compound	method	remark	density d [g/cm³]
a-Sb-Se-As (39 at.% Se and 19 at.% As, balance Sb)	r2SCAN+rVV10	a learned potential made the glass	5.37
a-Sb-Se-Te-Ge (25 at.% Se, 21 at.% Te and 11 at.% Ge, balance Sb)	r2SCAN+rVV10	a learned potential made the glass	5.60